Formula	Symmetry	Case	Functional	DOS within ~0.4 eV of EF [states/eV per atom]
bcc elemental potassium	-	-	DFT (r2SCAN)	0.723
Zr3NbMo2N6	Cm	-	DFT (PBEsol)	0.319
SrPtAs	P6_3/mmc	(11-20) slab, film thickness 10.7 Å	DFT (LDA)	0.610
YRu2Si2	I4/mmm	neutral native Ru interstitial, simulation box of 25 atoms	DFT (r2SCAN)	0.465
WMoN2	P6_3/mmc	neutral N-site vacancy, simulation box of 32 atoms	optB88-vdW	0.397
Bi3Se4	-	two-dimensional crystal	DFT (PBE)	0.332
Ag3LiCd2	P-3m1	-	PBE+D3(BJ)	0.282
B1 lanthanum monotelluride	-	Te-site I, on 1 of 16 sublattice sites	DFT (PBEsol)	0.681